Computed values

| formula | symmetry | method | magnetic moment [μB/atom] |
|---|---|---|---|
| H8LuTi3 | Pm-3m, cubic | r2SCAN | 0.0 |